formula & space group & theory & formation energy [eV/atom] \\
\hline
La2CuTe4 & P21 & r2SCAN+rVV10 & -1.37 \\
Cs4SmTb3Se8 & R-3m & r2SCAN+rVV10 & -2.04 \\
dhcp palladium & - & DFT (r2SCAN) & 0.01 \\
NbNi9Sb2 & P4/mmm & DFT (r2SCAN) & -0.14 \\
La4Cu3Si & Pmm2 & DFT (r2SCAN) & -0.30 \\
Li4Tl3Pb & I4/mmm & DFT (r2SCAN) & -0.27 \\
CuGa8 & I4/mmm & DFT (r2SCAN) & 0.13 \\
Y12Co6Ag & Im-3 & DFT (r2SCAN) & -0.08 \\